Computed values

* LaAuN [P4/nmm, No. 129]: DFT-r2SCAN absolute value of eQV_zz/h at the gold nucleus 348 MHz, highest NQR transition frequency for Au 174 MHz
* Pb2V2O5(SeO3)2 [P-1], on the r2SCAN structure: G₀W₀@r²SCAN, plus r²SCAN's shift by spin-orbit coupling computed electronic band gap 4.0 eV; vs lab value: Pb2V2O5(SeO3)2 (triclinic): band gap 2.39 eV
* Ba2TiO4 [P21/c], Al on Ti's site, in the growth that favours it most: r²SCAN with HSE06 band edges (remark: further charges may be stable) charge-state 0 formation energy (EF at the VB maximum) 1.06 eV, charge-state -1 formation energy (EF at the VB maximum) 2.35 eV
* BaZrN2 [P4/nmm]: HSE06 with spin–orbit coupling intrinsic electrical conductivity in the a direction divided by the relaxation time at 900 K 5.6e-05 ×10¹⁸ per Ω m s, σcc/τ at zero doping and T = 900 K 1.2e-06 ×10¹⁸ per Ω m s
* LaSnO [P4/nmm, No. 129]: DFT-r2SCAN fraction of daylight transmitted by a 10-nm-thick film 36 %
* BiTeCl on InSe: r²SCAN+rVV10 interfacial dipole -0.001 eV
* C5H9N2O8Tm [C2221]: r²SCAN+rVV10 r.m.s. amplitude of vibration of thulium parallel to the a axis at 298 K 0.091 Å, RMS atomic displacement (Tm, b axis, 298 K) 0.083 Å, rms displacement of Tm along c at 298 K 0.099 Å, r.m.s. amplitude of vibration of carbon parallel to the a axis at 298 K 0.155 Å, RMS atomic displacement (C, b axis, 298 K) 0.118 Å, rms displacement of C along c at 298 K 0.159 Å
* BaY₂Si₂O₇F₂ [P1̄, No. 2], lanthanum atom occupying a barium lattice site (La_Ba), at the chemical potential limit most favorable to the defect: r²SCAN with HSE06 band edges charge-state +1 formation energy (EF at the VB maximum) -3.95 eV, charge-state 0 formation energy (EF at the VB maximum) 1.60 eV, charge-state -1 formation energy (EF at the VB maximum) 7.82 eV, charge-state -2 formation energy (EF at the VB maximum) 14.09 eV, charge-state -3 formation energy (EF at the VB maximum) 20.97 eV
* VWCr₂ [Fm3̄m, No. 225]: DFT-r2SCAN stiffness matrix element C44 63.2 GPa
* amorphous SrO on GaAs: DFT-r2SCAN (remark: a learned potential made the glass; this method failed its lab check) insulator density 4.264 g/cm³, electronic dielectric constant of the gate insulator 3.365
* Pd₂PtZn [P4/mmm, No. 123]: DFT-r2SCAN Pt-site Vzz -6.21 ×10²¹ V/m², Pt quadrupolar asymmetry parameter ηQ 0.00
* Zr₅VAu₂ [P4̄m2, No. 115]: DFT-r2SCAN absolute value of eQV_zz/h at the gold nucleus 28.2 MHz, highest NQR transition frequency for Au 14.3 MHz
* ordered In₀.₅Ga₀.₅N [I4̄2d, No. 122], gallium self-interstitial (Gaᵢ), chemical potentials set by the host's decomposition products: r²SCAN with HSE06 band edges (remark: further charges may be stable) charge-state +3 formation energy (EF at the VB maximum) 0.47 eV
* icosahedral boron arsenide (B₆As), tellurium atom occupying an arsenic lattice site (Te_As): DFT-HSE06 (remark: further charges may be stable) (+/0) donor level above the valence band 2.82 eV, (+/0) donor level below the conduction band 0.59 eV
* TaCoRuIr [Pmmm, No. 47]: DFT-r2SCAN Ru quadrupolar asymmetry parameter ηQ 0.25
* strontium titanium oxide (SrTiO₃) [R3̄c, No. 167], europium atom occupying a strontium lattice site (Eu_Sr), at the chemical potential limit most favorable to the defect: r²SCAN with HSE06 band edges (remark: By its imaginary polar vibration the perfect crystal would distort at 0 K, and these numbers are for the undistorted form) E_form (EF at midgap) -0.45 eV
* LaAuGa₂Al [Imm2, No. 44], recoil-free γ-ray resonance absorption by gold-197: DFT-r2SCAN Au quadrupole splitting -0.30 mm/s, Au-site Vzz -2.84 ×10²¹ V/m², Au quadrupolar asymmetry parameter ηQ 0.05
* SrHg₂O₂Cl₂ [P2₁/c, No. 14], antisite chlorine on the oxygen sublattice (Cl_O), Wyckoff position 4e at (0.33, 0.08, 1.0), chemical potentials fixed by the host's decomposition products: r²SCAN with HSE06 band edges E_form (EF at midgap) 0.56 eV
* delafossite copper(I) aluminate [R3̄m, No. 166], antisite copper on the aluminum sublattice (Cu_Al), at the chemical potential limit most favorable to the defect: r²SCAN with HSE06 band edges E_form (EF at midgap) 0.09 eV
* Pb4ZrTi3O12 [I4mm], Cr on Zr's site, in the growth that favours it most: r²SCAN with HSE06 band edges E_form (EF at midgap) -0.08 eV
* Sr₃AuZn [Pmmn, No. 59]: DFT-r2SCAN Au-site Vzz 14.3 ×10²¹ V/m², Au quadrupolar asymmetry parameter ηQ 0.57, absolute value of eQV_zz/h at the gold nucleus 189 MHz, highest NQR transition frequency for Au 99.4 MHz
* NiPt8 [I4/mmm]: r²SCAN with spin–orbit coupling Ni orbital moment for magnetization along the a axis 0.008 Bohr magnetons, local orbital moment on Ni with [0 1 −0.45] as the spin quantisation axis 0.014 Bohr magnetons
* Ca(OH)Cl [P63mc], S on Cl's site: r²SCAN with HSE06 band edges (remark: further charges may be stable) (3+/+) transition level above the valence band 1.17 eV, (3+/+) transition level below the conduction band 5.72 eV
* CoCrO3 [R-3]: r²SCAN with spin–orbit coupling magnetic anisotropy constant K 0.29 MJ/m³, MCA energy 0.082 meV per magnetic atom
* CeHTe [P6₃/mmc, No. 194]: DFT-r2SCAN m(Ce) 0.95 Bohr magnetons
* AcAuGa₆ [P4/mmm, No. 123]: DFT-r2SCAN Au-site Vzz 3.24 ×10²¹ V/m², Au quadrupolar asymmetry parameter ηQ 0.00, absolute value of eQV_zz/h at the gold nucleus 42.9 MHz, highest NQR transition frequency for Au 21.4 MHz
* La₂CoSi₂ [C2/m, No. 12]: DFT-r2SCAN average atomic basin volume of lanthanum from Bader analysis 24.2 Å^3, average atomic basin volume of cobalt from Bader analysis 16.0 Å^3, average atomic basin volume of silicon from Bader analysis 23.2 Å^3
* Pt3Bi2Sb [Cmcm]: DFT-r2SCAN Bi quadrupolar asymmetry parameter ηQ 0.20
* Ca₂CoRhN₂ [Pmmm, No. 47]: r²SCAN with spin–orbit coupling magnetic anisotropy constant K 0.20 MJ/m³, MCA energy 0.12 meV per magnetic atom
* V₂RhPt₈ [C2/m, No. 12]: r²SCAN with spin–orbit coupling local orbital moment on V with [1 0 −0.30] as the spin quantisation axis 0.062 Bohr magnetons, local orbital moment on Rh with [1 0 −0.30] as the spin quantisation axis 0.008 Bohr magnetons, local orbital moment on V with [0.17 0 1] as the spin quantisation axis 0.075 Bohr magnetons, local orbital moment on Rh with [0.17 0 1] as the spin quantisation axis 0.010 Bohr magnetons
* RbNpS₃ [Pm3̄m, No. 221]: r²SCAN+rVV10 barycentre of the filled part of the Rb 4p band referenced to the Fermi energy -10.36 eV, barycentre of the filled part of the Np 5f band referenced to the Fermi energy -1.28 eV
* sodium orthoplumbate (Na₄PbO₄) [P1̄, No. 2], oxygen self-interstitial (Oᵢ), at the chemical potential limit most favorable to the defect: r²SCAN with HSE06 band edges charge-state +2 formation energy (EF at the VB maximum) 0.64 eV, charge-state +1 formation energy (EF at the VB maximum) 0.46 eV